Simulation summary

At the optB88-vdW//rev-vdW-DF2 level, the (100) rhodium aluminide surface in Pm-3m (outer planes as cut: Rh/Al/Rh/Al at depths of 0.0/1.5/3.0/4.5 Å) (remark: not checked against measurements) shows a work function of 4.73 eV.

According to optB88-vdW//rev-vdW-DF2, Rh–CH2CHCCH2 bond cleavage in adsorbed Rh(CH2CHCCH2), giving Rh* + CH2CHCCH2*, on Rh(211) (remark: this method puts whole depositions too far uphill) has a reaction energy (each species adsorbed separately) of 0.28 eV.

At the rev-vdW-DF2 level, solid Ga(C14H26N3)(Me)2 (C14H26N3 has SMILES CC(C)(C)NCc1ccc(CNC(C)(C)C)[n-]1) (molecular solid in P-1, primitive cell of 2 formula units, assumed to pack like the corresponding aluminum compound) shows a mean Ga-N bond length of 2.129 Å, a mean Ga-C bond length of 1.983 Å, a shortest intermolecular C-H contact of 2.36 Å, a shortest intermolecular H-H contact of 2.25 Å, a shortest intermolecular N-C contact of 3.39 Å and a shortest intermolecular Ga-C contact of 4.36 Å.

According to PBE0-D3(BJ), the gas-phase reaction VCp2 + NH3 → VCp(NH2) + CpH (remark: not checked against measurements) has a reaction enthalpy at 298 K of 190.2 kJ/mol and a reaction entropy at 298 K and 1 bar of 73 J/(mol K).

At the DFT-PBEsol level, non-polar orthorhombic (Pbcn) HfO2 with Sc on 3.12% of the cation sites and Ta on 3.12% of the cation sites (stress-free, one quasi-random Hf30ScTaO64 cell) (remark: not checked against measurements) shows a theoretical band gap (counting any defect levels) of 4.30 eV.

At the B3LYP-D4/C-PCM with no outer waters level, the [Ce(C2H3O2)(H2O)7]2+ cation in aqueous media (tricapped trigonal prismatic, doublet, ligand bound by 2 carboxyl O; ligand, in any protonation state: acetate) shows a O-H bond length of the most positive H of 0.971 Å, a zero-point energy of 566.8 kJ/mol and a coordination number of Ce of 9.

At the r²SCAN with spin–orbit coupling + Boltzmann transport level, Ru2Al3 in I4/mmm (remark: the same calculation in r2SCAN missed its lab check) shows a phonon-limited resistivity at 373 K (along a) of 8.72 μΩ cm, a phonon-limited resistivity at 373 K (along c) of 30.0 μΩ cm and a phonon-limited resistivity at 373 K (averaged over directions) of 11.4 μΩ cm.

At the r²SCAN+rVV10//rev-vdW-DF2 level, Ni(CH3C(CH2)CH3)Cl adsorbed on Al/Ni-terminated NiAl(110) (remark: the same calculation in rev-vdW-DF2 missed its lab check) shows a formation energy (against Ni(s), CH4(g), HCl(g) and H2(g)) of 1.89 eV.

At the B3LYP-D4/C-PCM level, the aqueous cleavage of the Hf-O bond of HfF3-OSi(OH)3 (a cluster model of a silicate of Hf) by acid hydrolysis with H3O⁺ (hydrolysis in 1 M etchant with 3 extra explicit solvent waters) (remark: this method missed its lab check; the metal has fewer neighbors than in many solids, so may react far more easily than its film; the metal may hold too few waters; ωB97M-V's barriers on metals are below measured ones; forms with a further bridge, which can be much lower, were left out) shows a Gibbs energy rise at 25 °C (between the two points that set ωB97M-V's barrier) of 43.6 kJ/mol.

At the r²SCAN+rVV10 level, the reaction AsH2C(CH3)3(g) → AsHC(CH3)3* + H* (dissociative adsorption; AsHC(CH3)3 goes to the In atom and H to the P atom) at two top atoms that surface each other across a trough (bare In and bare P) on clean InP(110) (1.47 nm² cell) (remark: its k-points omit Γ, so the gap may be too wide) shows a theoretical gap of the thin slab with its surface states (before the step) of 1.96 eV, a theoretical gap of the thin slab with its surface states (at the transition state) of 1.81 eV and a theoretical gap of the thin slab with its surface states (with the products adsorbed) of 1.69 eV.

At the DFT-r2SCAN level, a Ga atom (neighbours O at 1.82, 1.84, 1.87 and 1.89 Å; nearest metal Zn at 2.96 Å; 6.97 Å from the defect) at an O vacancy (charge +1; the missing O was bonded to 2 Ga and 1 Zn; nearest metals Zn at 2.0 Å, Ga at 2.3 Å, Ga at 2.4 Å, Ga at 3.0 Å and In at 3.4 Å) in amorphous mixed oxide of indium, gallium and zinc in the atomic proportions 1:3:2 (remark: a learned potential made the glass; this form is never the stable one in HSE06) shows a net s spin on the atom (in its PAW sphere) of 0.002 electrons, a net p spin on the atom (in its PAW sphere) of 0.001 electrons and a net d spin on the atom (in its PAW sphere) of 0.001 electrons.

At the DFT-r2SCAN level, O vacancy near the amorphous HfO2/amorphous SiO2 interface (5.5 Å into the amorphous HfO2 from interface 1, total charge +1, reaction: H in the O vacancy → the vacancy + H on a nearby anion) (remark: one path at one site in one model; not checked against measurements) shows a forward barrier of 2.85 eV.

At the HSE06 (partly with r²SCAN force constants) + T-matrix and Boltzmann transport level, a H interstitial defect (H_{i}) in alpha-alumina in R-3c (q = +1, without phonon-carrier scattering, orientational average) (remark: the same calculation in r2SCAN missed its lab check on dopants that give free carriers; the defect's scattering is probably a little low) shows a lattice thermal conductivity at 300 K (1e17 defects/cm³) of 37.3 W/(m K), a lattice thermal conductivity at 300 K (1e18 defects/cm³) of 37.3 W/(m K), a lattice thermal conductivity at 300 K (1e19 defects/cm³) of 37.0 W/(m K), a lattice thermal conductivity at 300 K (1e20 defects/cm³) of 34.5 W/(m K) and a lattice thermal conductivity at 300 K (1e21 defects/cm³) of 24.5 W/(m K).

According to HSE06 on r²SCAN geometries, an O atom (bonded to 3 In and 1 Zn; 3.54 Å from the defect) at an O vacancy (charge 0; the missing O was bonded to 2 In and 3 Zn; nearest metals Zn at 2.0 Å, In at 2.0 Å, Zn at 2.1 Å, In at 2.2 Å and Zn at 2.5 Å) in a-InZnO (In:Zn = 1:2) (remark: such values missed their lab check; a learned potential made the glass; it may ionize in a larger cell) has a quadrupole coupling C_Q of ¹⁷O of 2.01 MHz.

According to HSE06 ΔSCF on r²SCAN geometries, a vacancy–P defect pair (Va_{O}–P_{Si}) in α-quartz silica in P3221 (charge -1, atom: O with 1 Si at 1.63 Å and 1 P at 1.67 Å, 1.5 Å from the defect) (remark: such values missed their lab check) has a core-level O 1s binding-energy shift (relative to the perfect crystal) of -1.29 eV.

According to r²SCAN-D4//ωB97X-D3(BJ), gaseous Fe(iPr-amd)⁻ (quintet, anion of: (N,N'-diisopropylacetamidinato)iron) (remark: the triplet is spin-contaminated, so the true gap may differ much) has an electronic energy of the triplet relative to the quintet of 0.65 eV.